DFT results

rhombohedral lanthanum iron oxide, -1% uniaxial strain along [0001] by DFT-PBEsol => net magnetic moment 0.58 μB/atom; vs expt.: unstrained LaFeO3 (orthorhombic perovskite, Pnma): saturation moment per atom = 0.0088 μB (single crystal, in a saturating field, weak ferromagnetic moment of canted antiferromagnet, bulk)
lutetium orthotantalate in No. 88 by DFT-PBEsol => hole mass (harmonic mean over directions) 1.885 m_e